Simulation summary

bare Ru(0001), tetrakis(dimethylamido)hafnium adsorbed on a full inhibitor layer of pentanenitrile (bound by BuCN → C5H8N* + ½ H2; 2.5 per nm²), less one molecule per cell,, 1.57 nm² cell by optB88-vdW//r²SCAN+rVV10 (remark: not checked against measurements) -> molecular adsorption energy (negative if bound) -1.90 eV
amorphous SiO2 with 4.1 OH per nm², bis(hexafluoroacetylacetonato)copper adsorbed on a full inhibitor layer of (dimethylamino)trimethylsilane (bound by SiMe3(NMe2) + H* → SiC3H9* + C2H7N; 2.8 per nm²), less one molecule per cell,, 1.45 nm² cell by r²SCAN+rVV10 (remark: not checked against measurements; one patch of a glass that a learned potential made; the slab has a lower form) -> molecular adsorption energy (negative if bound) -1.01 eV